Computed values

Compound; Symmetry; Case; Method; Remark; Highest zone-center phonon [cm⁻¹]
tetragonal Sr2Mn3As2O2; I-4m2, No. 119; fixed Ba2Mn3As2O2 cell; PBEsol; without LO-TO splitting; 435
hexagonal MgScAu2; P63/mmc, No. 194; -; PBEsol; without LO-TO splitting; 298